First-principles data

formula & case & theory & remark & longitudinal sound speed along c at open circuit [km/s] \\
\hline
wurtzite Al0.75Sc0.25N with Y on 8.33% of the cation sites & (0001) film at 0% biaxial strain, one quasi-random Al32Sc12Y4N48 cell & GGA-PBEsol & not checked against measurements & 8.38 \\
wurtzite AlN with Gd on 4.17% of the cation sites & stress-free, one quasi-random Al46Gd2N48 cell & GGA-PBEsol & - & 9.99 \\
Mg-Hf co-doped wurtzite AlN with 8.33% Mg and 8.33% Hf on the cation sites & (0001) film, equibiaxial strain +2%, one SQS realization, cell contents Al$_{40}$Mg$_{4}$Hf$_{4}$N$_{48}$ & DFT-LDA & not checked against measurements & 8.52 \\
wurtzite AlN with Be on 12.5% of the cation sites and Ge on 12.5% of the cation sites & stress-free, one quasi-random Al36Be6Ge6N48 cell & r2SCAN+rVV10 & - & 10.44 \\
wurtzite AlN with Sc on 16.7% of the cation sites, with the dopants filling whole columns along c & stress-free, Al40Sc8N48 cell & GGA-PBEsol & - & 9.72 \\
wurtzite AlN with La on 33.3% of the cation sites & (0001) film at +3% biaxial strain, one quasi-random Al32La16N48 cell & GGA-PBEsol & not checked against measurements & 6.83 \\
Ca-Zr co-doped wurtzite AlN with 12.5% Ca and 12.5% Zr on the cation sites & zero pressure, one Al$_{36}$Ca$_{6}$Zr$_{6}$N$_{48}$ SQS & DFT-LDA & - & 8.55 \\
wurtzite Al$_{0.75}$Sc$_{0.25}$N alloyed with Ga at 8.33% of the cation sites & (0001) film, equibiaxial strain -2%, one SQS realization, cell contents Al$_{32}$Sc$_{12}$Ga$_{4}$N$_{48}$ & GGA-PBEsol & not checked against measurements & 9.19 \\
Ca-Zr co-doped wurtzite GaN with 16.7% Ca and 16.7% Zr on the cation sites & zero pressure, one Ga$_{32}$Ca$_{8}$Zr$_{8}$N$_{48}$ SQS & DFT-LDA & not checked against measurements & 6.56 \\
wurtzite AlN alloyed with Nd at 4.17% of the cation sites & zero pressure, one Al$_{46}$Nd$_{2}$N$_{48}$ SQS & GGA-PBEsol & - & 10.07 \\
wurtzite AlN alloyed with Sc at 12.5% of the cation sites & zero pressure, one Al$_{42}$Sc$_{6}$N$_{48}$ SQS & HSE & - & 10.16 \\
wurtzite AlN:Mg,Zr (12.5 cation% Mg, 12.5 cation% Zr, substituted as whole cation columns along c) & fully relaxed Al$_{36}$Mg$_{6}$Zr$_{6}$N$_{48}$ supercell & GGA-PBEsol & - & 9.16 \\
wurtzite GaN alloyed with Lu at 16.7% of the cation sites & (0001) film, equibiaxial strain +3%, one SQS realization, cell contents Ga$_{40}$Lu$_{8}$N$_{48}$ & r2SCAN+rVV10 & not checked against measurements & 6.43 \\
La-doped wurtzite Zn$_{0.67}$Mg$_{0.33}$O with La on 8.33% of cation sites and charge-compensating vacancies on 4.17% of cation sites & zero pressure, one Zn$_{26}$Mg$_{16}$La$_{4}$O$_{48}$ SQS & r²SCAN & not checked against measurements & 6.05 \\
wurtzite GaN with Ca on 16.7% of the cation sites and Hf on 16.7% of the cation sites & (0001) film at +2% biaxial strain, one quasi-random Ga32Ca8Hf8N48 cell & r²SCAN & not checked against measurements & 5.92 \\
wurtzite Zn0.67Mg0.33O with Hf on 2.08% of the cation sites and compensating vacancies on 2.08% of the cation sites & stress-free, one quasi-random Zn30Mg16HfO48 cell & DFT-LDA & not checked against measurements & 6.09 \\
wurtzite Al0.67Sc0.33N with Zn on 4.17% of the cation sites and O on 4.17% of the anion sites & stress-free, one quasi-random Al30Sc16Zn2N46O2 cell & r²SCAN & - & 8.54 \\
Hf-doped wurtzite Al$_{0.75}$Sc$_{0.25}$N with Hf on 6.25% of cation sites and charge-compensating vacancies on 2.08% of cation sites & (0001) film, equibiaxial strain -2%, one SQS realization, cell contents Al$_{32}$Sc$_{12}$Hf$_{3}$N$_{48}$ & DFT-LDA & not checked against measurements & 8.25 \\
wurtzite GaN alloyed with La at 8.33% of the cation sites & (0001) film, equibiaxial strain -1%, one SQS realization, cell contents Ga$_{44}$La$_{4}$N$_{48}$ & DFT-LDA & not checked against measurements & 7.47 \\
wurtzite AlN alloyed with Yb at 25% of the cation sites & zero pressure, one Al$_{36}$Yb$_{12}$N$_{48}$ SQS & r2SCAN+rVV10 & - & 7.41 \\
wurtzite GaN alloyed with La at 41.7% of the cation sites & zero pressure, one Ga$_{28}$La$_{20}$N$_{48}$ SQS & r2SCAN+rVV10 & not checked against measurements & 5.48 \\
wurtzite Al$_{0.67}$Sc$_{0.33}$N alloyed with Ga at 16.7% of the cation sites & (0001) film, equibiaxial strain +3%, one SQS realization, cell contents Al$_{24}$Sc$_{16}$Ga$_{8}$N$_{48}$ & r²SCAN & not checked against measurements & 7.93 \\
wurtzite Al0.75Sc0.25N with Si on 6.25% of the cation sites and compensating vacancies on 2.08% of the cation sites & stress-free, one quasi-random Al32Sc12Si3N48 cell & DFT-LDA & - & 8.98 \\
wurtzite AlN alloyed with Lu at 33.3% of the cation sites & (0001) film, equibiaxial strain +2%, one SQS realization, cell contents Al$_{32}$Lu$_{16}$N$_{48}$ & r2SCAN+rVV10 & not checked against measurements & 6.51 \\